Simulation summary

H-terminated Ge(100)-(2×1), one H per surface dimer atom, AsH3 adsorbed, slab cell with a surface area of 1.28 nm²
functional: r2SCAN+rVV10
shortest distance from the molecule's As to the surface's H: 2.96 Å